Simulation summary

We ran r2SCAN+rVV10 on H2O adsorbed on a full inhibitor layer of butanoic acid (bound by nPrCOOH → C4H7O2* + ½ H2; 6.3 per nm²) on bare Ru(0001) surface (A = 1.57 nm² per cell) (remark: includes a rearrangement of the surface) and found that its d_min(O_molecule–Ru_surface) is 2.14 angstrom, its d_min(H_molecule–O_surface) is 1.63 angstrom and its net QTAIM (Bader) charge of the adsorbed species is 0.07 e. When H2O adsorbed on a full inhibitor layer of acetylacetone (enol) (bound by Hacac + OH* → C5H7O2* + H2O; 2.5 per nm²) on disordered RuO2 layer on Ru(0001), with 3.8 OH per nm² (a model of ruthenium's native oxide) (1.57 nm² cell) is calculated with r2SCAN+rVV10 (remark: one patch of a glass that a learned potential made), the d_min(O_molecule–Ru_surface) is 2.15 angstrom, the d_min(H_molecule–O_surface) is 1.48 angstrom, the maximum relative elongation of the molecule's O–H bonds on adsorption is 6 % and the net QTAIM (Bader) charge of the adsorbed species is 0.12 e.